Calculated properties

* Ca2Ir5B4 (space group Fmmm, #69): DFT-HSE06 density of electronic states g(E) within roughly 0.4 eV on either side of the Fermi level 0.247 states/eV per atom
* Ni6In2N (space group Fm-3m, #225), In-site Ge, 1 in 8: DFT-PBEsol density of electronic states g(E) within roughly 0.4 eV on either side of the Fermi level 0.635 states/eV per atom
* CuZnBi (space group F-43m, #216), Bi-site Te, 25% Te: MS2 (remark: doubtful) density of electronic states g(E) within roughly 0.4 eV on either side of the Fermi level 0.277 states/eV per atom
* ScHf2Al9 (space group P4/mmm, #123), neutral Hf-on-Al antisite (site 3 of 4), 24-atom cell: MVS density of electronic states g(E) within roughly 0.4 eV on either side of the Fermi level 0.319 states/eV per atom
* Mg15Sb (space group P-6m2, #187), neutral Mg vacancy (site 2 of 5), 48-atom cell: mBEEF density of electronic states g(E) within roughly 0.4 eV on either side of the Fermi level 0.371 states/eV per atom
* Zr3Ge2 (space group P4/mbm): HSE03 density of electronic states g(E) within roughly 0.4 eV on either side of the Fermi level 0.625 states/eV per atom
* YRu4Sn6 (space group I-42m, #121), Sn-site Bi (site 1 of 2), 1 in 18: DFT-PBEsol density of electronic states g(E) within roughly 0.4 eV on either side of the Fermi level 0.522 states/eV per atom
* MgY3Cu8 (space group Cm, #8): HISS density of electronic states g(E) within roughly 0.4 eV on either side of the Fermi level 0.456 states/eV per atom